Calculated properties

[PBEsol] W2GeSi (P-6m2): density = 12.85 g/cm³, mean distance to the nearest neighbour = 2.516 Å, lattice constant a = 3.138 Å, lattice constant c = 7.095 Å, mean distance from the Ge site to its 6 nearest neighbours = 2.577 Å
[PBE] awaruite (FeNi3): density = 8.662 g/cm³, mean distance to the nearest neighbour = 2.505 Å, lattice constant a = 3.543 Å, mean distance from the Fe site to its 12 nearest neighbours = 2.505 Å; vs measured: a = 3.54 Å (L1_2)
[PBEsol] Sr3O2Se (P-3m1): density = 5.015 g/cm³, mean distance to the nearest neighbour = 2.695 Å, lattice constant a = 3.853 Å, lattice constant c = 9.629 Å, mean distance from the Se site to its 6 nearest neighbours = 2.973 Å
[PBE+D3(BJ)] Sn2S3Se (P3m1): density = 5.119 g/cm³, mean distance to the nearest neighbour = 2.666 Å, lattice constant a = 3.658 Å, lattice constant c = 11.55 Å, mean distance from the Sn site to its 6 nearest neighbours = 2.677 Å
[PBE+D3(BJ)] ZrPtS4 (P2/m): density = 5.829 g/cm³, mean distance to the nearest neighbour = 2.449 Å, lattice constant a = 5.627 Å, lattice constant b = 3.607 Å, lattice constant c = 5.826 Å, β of the conventional cell = 92.91 °
[PBEsol] GaNbCGe (R3m): density = 6.371 g/cm³, mean distance to the nearest neighbour = 2.090 Å, lattice constant a = 3.225 Å, lattice constant c = 21.47 Å, mean distance from the Nb site to its first shell of neighbours = 1.939 Å
[PBE] Ta2WC3 (P-3m1): density = 14.67 g/cm³, mean distance to the nearest neighbour = 2.216 Å, lattice constant a = 3.143 Å, lattice constant c = 7.700 Å, mean distance from the W site to its 6 nearest neighbours = 2.202 Å
[PBEsol] HfSiC2 (P63mc): density = 7.378 g/cm³, mean distance to the nearest neighbour = 1.945 Å, lattice constant a = 3.344 Å, lattice constant c = 10.72 Å, mean distance from the Hf site to its 4 nearest neighbours = 2.112 Å
[PBE] BaLaCu2O6 (P4/mmm): density = 6.841 g/cm³, mean distance to the nearest neighbour = 2.118 Å, lattice constant a = 3.923 Å, lattice constant c = 7.874 Å, mean distance from the Cu site to its 6 nearest neighbours = 1.970 Å
[r2SCAN] CuAsTe (Pnma): density = 5.953 g/cm³, mean distance to the nearest neighbour = 2.411 Å, lattice constant a = 12.35 Å, lattice constant b = 4.196 Å, lattice constant c = 5.730 Å, mean distance from the Te site to its 4 nearest neighbours = 2.567 Å
[PBE] Ag2Hg (P63/mmc): density = 11.71 g/cm³, mean distance to the nearest neighbour = 2.833 Å, lattice constant a = 4.833 Å, lattice constant c = 5.838 Å, shortest distance from Hg to another atom = 2.790 Å
[PBEsol] PbSi3C2Ge2 (P3m1): density = 5.969 g/cm³, mean distance to the nearest neighbour = 2.176 Å, lattice constant a = 3.167 Å, lattice constant c = 14.76 Å, mean distance from the Pb site to its 10 nearest neighbours = 3.174 Å
[LDA] Ba4TiSnO8 (C2/m): density = 6.517 g/cm³, mean distance to the nearest neighbour = 2.185 Å, lattice constant a = 13.78 Å, lattice constant b = 4.048 Å, lattice constant c = 8.065 Å, β of the conventional cell = 107.0 °
[r2SCAN] Cu2STe (P3m1): density = 5.765 g/cm³, mean distance to the nearest neighbour = 2.331 Å, lattice constant a = 3.789 Å, lattice constant c = 13.29 Å, mean distance from the Cu site to its 4 nearest neighbours = 2.395 Å
[r2SCAN] Ba3NBi (Pm-3m): density = 6.190 g/cm³, mean distance to the nearest neighbour = 3.001 Å, lattice constant a = 5.543 Å, mean distance from the Ba site to its 2 nearest neighbours = 2.772 Å
[PBEsol] LiNiGa2 (Fm-3m): density = 6.798 g/cm³, mean distance to the nearest neighbour = 2.534 Å, lattice constant a = 5.852 Å, mean distance from the Ni site to its 8 nearest neighbours = 2.534 Å
[PBE] YScN2 (Cm): density = 5.109 g/cm³, mean distance to the nearest neighbour = 2.310 Å, lattice constant a = 11.56 Å, lattice constant b = 6.683 Å, lattice constant c = 5.777 Å, β of the conventional cell = 109.5 °
[PBE+D3(BJ)] WReSe4 (Pm): density = 9.412 g/cm³, mean distance to the nearest neighbour = 2.522 Å, lattice constant a = 5.890 Å, lattice constant b = 3.228 Å, lattice constant c = 12.81 Å, β of the conventional cell = 96.33 °
[PBEsol] AlC (P63/mmc): density = 2.848 g/cm³, mean distance to the nearest neighbour = 2.006 Å, lattice constant a = 3.475 Å, lattice constant c = 4.349 Å, mean distance from the Al site to its 5 nearest neighbours = 2.073 Å
[PBE] HfWZr2S8 (C2/m): density = 5.015 g/cm³, mean distance to the nearest neighbour = 2.491 Å, lattice constant a = 12.08 Å, lattice constant b = 7.384 Å, lattice constant c = 7.060 Å, β of the conventional cell = 122.6 °
[PBE+D3(BJ)] ReMoS2Se2 (R3m): density = 7.623 g/cm³, mean distance to the nearest neighbour = 2.438 Å, lattice constant a = 3.186 Å, lattice constant c = 37.49 Å, mean distance from the Re site to its 6 nearest neighbours = 2.473 Å
[PBEsol] cuprite-type Ag2O: density = 7.337 g/cm³, mean distance to the nearest neighbour = 2.042 Å, lattice constant a = 4.716 Å, mean distance from the Ag site to its 2 nearest neighbours = 2.042 Å; vs measured: density = 7.14 g/cm³ (298 K), a = 4.72 Å (cubic, 298 K)
[PBE+D3(BJ)] HfPtSSe3 (P3m1): density = 8.088 g/cm³, mean distance to the nearest neighbour = 2.548 Å, lattice constant a = 3.690 Å, lattice constant c = 11.19 Å, mean distance from the Hf site to its 6 nearest neighbours = 2.610 Å
[PBE] Cd2ZnS3 (P3m1): density = 4.472 g/cm³, mean distance to the nearest neighbour = 2.456 Å, lattice constant a = 4.063 Å, lattice constant c = 10.04 Å, mean distance from the S site to its 4 nearest neighbours = 2.497 Å
[PBEsol] Ga4AlN5 (R-3m): density = 6.795 g/cm³, mean distance to the nearest neighbour = 2.087 Å, lattice constant a = 2.961 Å, lattice constant c = 36.29 Å, mean distance from the Ga site to its 6 nearest neighbours = 2.104 Å
[PBE] ZrGeO4 (P21212): density = 5.664 g/cm³, mean distance to the nearest neighbour = 1.937 Å, lattice constant a = 4.736 Å, lattice constant b = 5.080 Å, lattice constant c = 5.553 Å, mean distance from the Zr site to its 6 nearest neighbours = 2.108 Å
[r2SCAN] Sn2Pb5Si (P3m1): density = 7.276 g/cm³, mean distance to the nearest neighbour = 2.831 Å, lattice constant a = 4.694 Å, lattice constant c = 15.56 Å, mean distance from the Pb site to its 4 nearest neighbours = 2.927 Å
[PBE] LiNiP (Pnma): density = 4.269 g/cm³, mean distance to the nearest neighbour = 2.360 Å, lattice constant a = 6.203 Å, lattice constant b = 3.737 Å, lattice constant c = 6.484 Å, mean distance from the Li site to its 13 nearest neighbours = 2.740 Å
[PBEsol] Sn5Si7 (Cm): density = 4.290 g/cm³, mean distance to the nearest neighbour = 2.468 Å, lattice constant a = 13.70 Å, lattice constant b = 4.172 Å, lattice constant c = 11.84 Å, β of the conventional cell = 115.3 °
[PBEsol] BaSrGa10 (P6/mmm): density = 6.099 g/cm³, mean distance to the nearest neighbour = 2.806 Å, lattice constant a = 5.874 Å, lattice constant c = 8.401 Å, mean distance from the Ga site to its first shell of neighbours = 2.779 Å
[PBEsol] HfSi2N4 (Cc): density = 6.513 g/cm³, mean distance to the nearest neighbour = 1.761 Å, lattice constant a = 6.202 Å, lattice constant b = 9.590 Å, lattice constant c = 5.681 Å, β of the conventional cell = 118.7 °
[r2SCAN] AlGa3N4 (P3m1): density = 5.447 g/cm³, mean distance to the nearest neighbour = 1.923 Å, lattice constant a = 3.163 Å, lattice constant c = 10.28 Å, mean distance from the Al site to its 4 nearest neighbours = 1.908 Å